With ωB97M-V//ωB97X-D3(BJ), we obtain for gaseous Hf(MeCp) (name: (methylcyclopentadienyl)hafnium) (remark: spin-contaminated) a Hf(5d) character of the hole left by vertical ionisation of 70 %, a Hf(6s) character of the hole left by vertical ionisation of 14 %, a C(2p) character of the hole left by vertical ionisation of 8 %, a hole-orbital weight outside the occupied free-atom shells (vertical ionization) of 7 % and a root-mean-square radius of the orbital emptied on vertical ionisation of 1.6 Å. Calculations on gaseous HfF2Cl (name: chlorodifluorohafnium) with ωB97M-V//ωB97X-D3(BJ) yield a Hf(5d) character of the hole left by vertical ionisation of 54 %, a Hf(6s) character of the hole left by vertical ionisation of 39 %, a hole-orbital weight outside the occupied free-atom shells (vertical ionization) of 7 % and a root-mean-square radius of the orbital emptied on vertical ionisation of 1.6 Å.